First-principles data

Compound & Space group & System & Theory & Remark & Substitution energy [eV] \\
\hline
NbAu$_2$ & P6/mmm & Co-for-Nb substitution (CoNb), 1 in 9 & r²SCAN & doubtful & 1.97 \\
CaMgGe & P4/nmm & P substituting for Ge, 1 in 8 & SevenNet-l3i5 (machine-learned potential) & - & -0.85 \\
Pb$_2$AlTaO$_6$ & R$\bar{3}$ & Si-for-Al substitution (SiAl), 1 in 4 & SevenNet-l3i5 (machine-learned potential) & - & 1.63 \\
BaPd$_2$Al$_9$ & P6/mmm & Pt-for-Pd substitution (PtPd), 1 in 4 & r²SCAN & - & -0.78 \\